Compound  System  Theory  Remark  Result
OH-terminated amorphous SiO2 (4.1 OH nm⁻²)  reaction O-H* + SiH4 → O-SiH3* + H2, 1.45 nm² cell, gas at 10 Pa  transition-state theory on r²SCAN+rVV10  this method missed its lab check on sticking probabilities; one patch of a glass that a learned potential made; the slab has a lower form  log10 of the net turnover frequency in s⁻¹ at 150 °C, neglecting competing reactions -12.0; log10 of the net turnover frequency in s⁻¹ at 250 °C, neglecting competing reactions -9.5; log10 of the net turnover frequency in s⁻¹ at 350 °C, neglecting competing reactions -7.8; log10 of the net turnover frequency in s⁻¹ at 450 °C, neglecting competing reactions -6.6
amorphous Si3N4 with surface densities of 4.3 NH2 and 4.3 NH per nm²  reaction N-H* + Ru(dmpd)2 → N-Ru(dmpd)* + Hdmpd (Ru(dmpd)2 = bis(2,4-dimethylpentadienyl)ruthenium) at a full inhibitor layer of acetylacetone (enol) (bound by Hacac + NH2* → C5H7O2* + NH3; 3.4 per nm²), less one molecule per cell,, 1.16 nm² cell, gas at 10 Pa  transition-state theory on rev-vdW-DF2//r²SCAN+rVV10  not checked against measurements; a higher saddle may lie on the way; its edge-sharing tetrahedra may be unusually reactive; one patch of a glass that a learned potential made; the slab has a lower form; with estimated vibrations  log10 of the net turnover frequency in s⁻¹ at 150 °C, neglecting competing reactions -27.1; log10 of the net turnover frequency in s⁻¹ at 250 °C, neglecting competing reactions -22.1; log10 of the net turnover frequency in s⁻¹ at 350 °C, neglecting competing reactions -18.7
amorphous HfO2 with 6.7 OH per nm²  reaction [C4H4N]* + HfCp(NMe2)3 → NMe2* + [C4H4N]Hf(C5H5)(NMe2)2 (HfCp(NMe2)3 = (cyclopentadienyl)tris(dimethylamido)hafnium) at a full inhibitor layer of pyrrole (bound by pyrrole + OH* → C4H4N* + H2O; 3.3 per nm²), 1.19 nm² cell, gas at 10 Pa  transition-state theory on r²SCAN+rVV10  not checked against measurements; an unconfirmed saddle; one patch of a glass that a learned potential made; with estimated vibrations  log10 of the net turnover frequency in s⁻¹ at 150 °C, neglecting competing reactions -10.7; log10 of the net turnover frequency in s⁻¹ at 250 °C, neglecting competing reactions -9.8; log10 of the net turnover frequency in s⁻¹ at 350 °C, neglecting competing reactions -9.1
amorphous Al2O3 with 7.2 OH per nm²  reaction O-H* + MoO2Cl2 → O-MoO2Cl* + HCl at a full inhibitor layer of dichlorodimethylsilane (bound by SiMe2Cl2 + H* → SiC2H6Cl* + HCl; 3.6 per nm²), less one molecule per cell,, 1.11 nm² cell, gas at 10 Pa  transition-state theory on optB88-vdW//r²SCAN+rVV10  not checked against measurements; one patch of a glass that a learned potential made; the slab has a lower form; with estimated vibrations  log10 of the net turnover frequency in s⁻¹ at 250 °C, neglecting competing reactions -6.5; log10 of the net turnover frequency in s⁻¹ at 400 °C, neglecting competing reactions -5.3; log10 of the net turnover frequency in s⁻¹ at 550 °C, neglecting competing reactions -4.5
bare tungsten(110)  reaction ZrCp(NMe2)3 → Zr(C5H5)(NMe2)2* + NMe2* (ZrCp(NMe2)3 = (cyclopentadienyl)tris(dimethylamido)zirconium), 1.13 nm² cell, gas at 10 Pa  transition-state theory on rev-vdW-DF2//r²SCAN+rVV10  this method missed its lab check on sticking probabilities; crowded by its periodic images; the adsorbed molecule has a nearly broken bond; the product can fall back, so it assumes a further step that takes 1 s; with estimated vibrations  log10 of the net turnover frequency in s⁻¹ at 150 °C, neglecting competing reactions -1.5; log10 of the net turnover frequency in s⁻¹ at 250 °C, neglecting competing reactions -0.5; log10 of the net turnover frequency in s⁻¹ at 350 °C, neglecting competing reactions -0.8; log10 of the net turnover frequency in s⁻¹ at 450 °C, neglecting competing reactions -0.9
TiN (100), bare  reaction [C5H7O2]* + Mo(NMe2)4 → NMe2* + [C5H7O2]Mo(NMe2)3* (Mo(NMe2)4 = tetrakis(dimethylamido)molybdenum) at a full inhibitor layer of acetylacetone (enol) (bound by Hacac → C5H7O2* + ½ H2; 3.4 per nm²), less one molecule per cell,, 1.78 nm² cell, gas at 10 Pa  transition-state theory on r²SCAN+rVV10  not checked against measurements; an unconfirmed saddle; other bonds change too; the product can fall back, so it assumes a further step that takes 1 s; with estimated vibrations  log10 of the net turnover frequency in s⁻¹ at 150 °C, neglecting competing reactions -25.9; log10 of the net turnover frequency in s⁻¹ at 250 °C, neglecting competing reactions -22.2; log10 of the net turnover frequency in s⁻¹ at 350 °C, neglecting competing reactions -20.7
bare ruthenium(0001)  reaction [C2H5O]* + HfCp(NMe2)3 → NMe2* + [C2H5O]Hf(C5H5)(NMe2)2 (HfCp(NMe2)3 = (cyclopentadienyl)tris(dimethylamido)hafnium) at a full inhibitor layer of ethanol (bound by EtOH → C2H5O* + ½ H2; 5.7 per nm²), less one molecule per cell,, 1.57 nm² cell, gas at 10 Pa  transition-state theory on optB88-vdW//r²SCAN+rVV10  not checked against measurements; from a constrained structure, not a true saddle; the products lie above the transition state; the separated products may be too high; with estimated vibrations  log10 of the net turnover frequency in s⁻¹ at 150 °C, neglecting competing reactions -7.0; log10 of the net turnover frequency in s⁻¹ at 250 °C, neglecting competing reactions -7.0; log10 of the net turnover frequency in s⁻¹ at 350 °C, neglecting competing reactions -6.9